Computed values

Task: estimate the DFT (PBEsol) result for Ti4S7O (P1) (remark: doubtful: the result may have an error that comes from the set-up or the analysis).
Answer: average first-shell bond length around the Ti site 2.254 Å